Calculated properties

We ran r2SCAN on Mg-substituted InP (F-43m, 3.7% Mg occupancy on the In site, 7.3×10²⁰ cm⁻³) (periodic array of neutral dopants, at the undoped r2SCAN+rVV10 lattice, site symmetry -43m) (remark: not checked against measurements) and found that its average bond length around Mg is 2.513 angstrom, its magnitude of the Mg off-centring from the lattice site is 0.00 angstrom and its mean radius R_1 of the replaced atom's first coordination shell in the dopant-free host is 2.549 angstrom. When InAs (F-43m) at 6.25% Mg occupancy of the In site (1.1×10²¹ Mg atoms per cm³) (periodic array of neutral dopants, at the undoped r2SCAN+rVV10 lattice, site symmetry -43m) is calculated with r2SCAN (remark: not checked against measurements), the average bond length around Mg is 2.589 angstrom, the magnitude of the Mg off-centring from the lattice site is 0.00 angstrom and the mean radius R_1 of the replaced atom's first coordination shell in the dopant-free host is 2.634 angstrom. We ran r2SCAN on GaAs (F-43m) with Mg on 1.56% of the Ga sites (3.4×10²⁰ cm⁻³) (periodic array of neutral dopants, at the undoped r2SCAN lattice, site symmetry -43m) (remark: not checked against measurements) and found that its average bond length around Mg is 2.530 angstrom, its magnitude of the Mg off-centring from the lattice site is 0.00 angstrom and its mean radius R_1 of the replaced atom's first coordination shell in the dopant-free host is 2.454 angstrom.